First-principles data

Calculations on Rb₂DyYSe₄ (space group P2/m, No. 10) with r²SCAN+rVV10 yield an Y-site V_zz of 1.31 ×10²¹ V/m² and an EFG asymmetry parameter η at the Y site of 0.03.

With r2SCAN, we obtain for La₃Ni₂Si₄ (space group C2/m, No. 12) a Ni-site V_zz of 3.65 ×10²¹ V/m², an EFG asymmetry parameter η at the Ni site of 0.20, a magnitude of e²qQ/h at the Ni site of 14.3 MHz and a highest NQR transition frequency for Ni of 7.19 MHz.

Calculations on YMg₂Ag₂ (space group I4/mmm, No. 139) with r2SCAN yield an Y-site V_zz of 4.07 ×10²¹ V/m², an EFG asymmetry parameter η at the Y site of 0.00, a Mg-site V_zz of -0.73 ×10²¹ V/m², an EFG asymmetry parameter η at the Mg site of 0.00, a magnitude of e²qQ/h at the Mg site of 3.51 MHz and a highest NQR transition frequency for Mg of 1.05 MHz.

Calculations on NaIn(PO₄)F (space group C2/c, No. 15) with r2SCAN yield a Na-site V_zz of 1.87 ×10²¹ V/m², an EFG asymmetry parameter η at the Na site of 0.71, a magnitude of e²qQ/h at the Na site of 4.70 MHz, a highest NQR transition frequency for Na of 2.54 MHz, an In-site V_zz of 7.81 ×10²¹ V/m² and an EFG asymmetry parameter η at the In site of 0.36.

With r2SCAN, we obtain for Co3PdSb8 (space group P2/m) a Pd-site V_zz of 4.72 ×10²¹ V/m², an EFG asymmetry parameter η at the Pd site of 0.98, a magnitude of e²qQ/h at the Pd site of 75.4 MHz and a highest NQR transition frequency for Pd of 20.0 MHz.

With r2SCAN, we obtain for Ba₂HfTcO₆ (space group Fm-3m, No. 225) an O-site V_zz of 4.56 ×10²¹ V/m², an EFG asymmetry parameter η at the O site of 0.05, a magnitude of e²qQ/h at the O site of 2.82 MHz and a highest NQR transition frequency for O of 0.846 MHz.

Calculations on Sc2Ir2Ga3 (space group C2/m) with r2SCAN yield a Sc-site V_zz of -3.57 ×10²¹ V/m², an EFG asymmetry parameter η at the Sc site of 0.37, a magnitude of e²qQ/h at the Sc site of 19.0 MHz and a highest NQR transition frequency for Sc of 4.01 MHz.

With r²SCAN+rVV10, we obtain for C₆H₁₁NO₂ (space group P2₁/c, No. 14) a N-site V_zz of -6.66 ×10²¹ V/m², an EFG asymmetry parameter η at the N site of 0.23, a magnitude of e²qQ/h at the N site of 3.29 MHz and a highest NQR transition frequency for N of 2.65 MHz.

Calculations on WC-type ZrS (space group P-6m2) with r2SCAN yield a Zr-site V_zz of 1.56 ×10²¹ V/m², an EFG asymmetry parameter η at the Zr site of 0.00, a magnitude of e²qQ/h at the Zr site of 6.64 MHz, a highest NQR transition frequency for Zr of 1.99 MHz, a S-site V_zz of 0.96 ×10²¹ V/m² and an EFG asymmetry parameter η at the S site of 0.00.

Calculations on C₅H₄NO₃PSn (space group P2₁/c, No. 14) with r²SCAN+rVV10 yield a P-site V_zz of -0.85 ×10²¹ V/m² and an EFG asymmetry parameter η at the P site of 0.82.

Calculations on TaRuAs (space group P-6m2) with r2SCAN yield a Ta-site V_zz of -10.2 ×10²¹ V/m², an EFG asymmetry parameter η at the Ta site of 0.00, a magnitude of e²qQ/h at the Ta site of 782 MHz, a highest NQR transition frequency for Ta of 167 MHz, a Ru-site V_zz of 1.00 ×10²¹ V/m² and an EFG asymmetry parameter η at the Ru site of 0.00.

Calculations on WMnAl₂ (space group P4mm, No. 99) with r2SCAN yield a W-site V_zz of 11.6 ×10²¹ V/m², an EFG asymmetry parameter η at the W site of 0.00, a Mn-site V_zz of -2.49 ×10²¹ V/m², an EFG asymmetry parameter η at the Mn site of 0.00, a magnitude of e²qQ/h at the Mn site of 19.9 MHz and a highest NQR transition frequency for Mn of 5.97 MHz.

Calculations on Mg₂TiRh₃ (space group P4/mmm, No. 123) with r2SCAN yield a Mg-site V_zz of 0.00 ×10²¹ V/m², a Ti-site V_zz of 0.86 ×10²¹ V/m², an EFG asymmetry parameter η at the Ti site of 0.00, a magnitude of e²qQ/h at the Ti site of 5.12 MHz and a highest NQR transition frequency for Ti of 1.10 MHz.

Calculations on tantalum trisulfide (space group P2₁/m, No. 11) with r²SCAN+rVV10 yield a Ta-site V_zz of 12.8 ×10²¹ V/m², an EFG asymmetry parameter η at the Ta site of 0.50, a magnitude of e²qQ/h at the Ta site of 979 MHz and a highest NQR transition frequency for Ta of 204 MHz.

Calculations on calcium nitride chloride (space group R-3m, No. 166) with r2SCAN yield a Ca-site V_zz of 1.90 ×10²¹ V/m², an EFG asymmetry parameter η at the Ca site of 0.00, a magnitude of e²qQ/h at the Ca site of 1.88 MHz, a highest NQR transition frequency for Ca of 0.403 MHz, a N-site V_zz of 1.09 ×10²¹ V/m² and an EFG asymmetry parameter η at the N site of 0.00.

Calculations on Eu₂AgGa₇ (space group P-4m2, No. 115) with r2SCAN yield a Eu-site V_zz of -3.85 ×10²¹ V/m², an EFG asymmetry parameter η at the Eu site of 0.93, a magnitude of e²qQ/h at the Eu site of 84.2 MHz, a highest NQR transition frequency for Eu of 22.5 MHz, an Ag-site V_zz of -5.29 ×10²¹ V/m² and an EFG asymmetry parameter η at the Ag site of 0.00.

With r2SCAN, we obtain for VPt₉Zn₂ (space group P4/mmm, No. 123) a V-site V_zz of -0.82 ×10²¹ V/m², an EFG asymmetry parameter η at the V site of 0.00, a magnitude of e²qQ/h at the V site of 1.03 MHz, a highest NQR transition frequency for V of 0.220 MHz, a Zn-site V_zz of 0.43 ×10²¹ V/m² and an EFG asymmetry parameter η at the Zn site of 0.00.

Calculations on KTlCoCl₄ (space group P2₁/m, No. 11) with r²SCAN+U+rVV10 yield a K-site V_zz of -0.71 ×10²¹ V/m², an EFG asymmetry parameter η at the K site of 0.23, a magnitude of e²qQ/h at the K site of 1.03 MHz, a highest NQR transition frequency for K of 0.521 MHz, a Tl-site V_zz of -9.01 ×10²¹ V/m² and an EFG asymmetry parameter η at the Tl site of 0.53.

Calculations on V₅Se₄S₄ (space group C2/m, No. 12) with r2SCAN yield a S-site V_zz of 2.52 ×10²¹ V/m², an EFG asymmetry parameter η at the S site of 0.43, a magnitude of e²qQ/h at the S site of 4.24 MHz and a highest NQR transition frequency for S of 2.18 MHz.

With r²SCAN+rVV10, we obtain for Na₂BaSnTe₄ (space group I-42m, No. 121) a Na-site V_zz of -0.52 ×10²¹ V/m², an EFG asymmetry parameter η at the Na site of 0.31, a magnitude of e²qQ/h at the Na site of 1.30 MHz, a highest NQR transition frequency for Na of 0.662 MHz, a Ba-site V_zz of -3.70 ×10²¹ V/m² and an EFG asymmetry parameter η at the Ba site of 0.00.

With r²SCAN+rVV10, we obtain for C₂₄H₂₄N₆O₈S₂Zn (space group P-1, No. 2) a Zn-site V_zz of -3.21 ×10²¹ V/m², an EFG asymmetry parameter η at the Zn site of 0.83, a magnitude of e²qQ/h at the Zn site of 9.46 MHz, a highest NQR transition frequency for Zn of 2.57 MHz, a S-site V_zz of -2.40 ×10²¹ V/m² and an EFG asymmetry parameter η at the S site of 0.68.

With r2SCAN, we obtain for Zr₂WNi (space group P4/mmm, No. 123) a Ni-site V_zz of -3.04 ×10²¹ V/m², an EFG asymmetry parameter η at the Ni site of 0.00, a magnitude of e²qQ/h at the Ni site of 11.9 MHz and a highest NQR transition frequency for Ni of 5.96 MHz.

With r²SCAN+rVV10, we obtain for BaAl₂As₂ (space group P2₁/c, No. 14) a Ba-site V_zz of -3.55 ×10²¹ V/m², an EFG asymmetry parameter η at the Ba site of 0.32, a magnitude of e²qQ/h at the Ba site of 20.3 MHz and a highest NQR transition frequency for Ba of 10.3 MHz.

Calculations on Li₄HfVO₆ (space group C2, No. 5) with r²SCAN+U yield a Hf-site V_zz of 11.5 ×10²¹ V/m², an EFG asymmetry parameter η at the Hf site of 0.75, a magnitude of e²qQ/h at the Hf site of 935 MHz, a highest NQR transition frequency for Hf of 188 MHz, a V-site V_zz of 5.29 ×10²¹ V/m² and an EFG asymmetry parameter η at the V site of 0.12.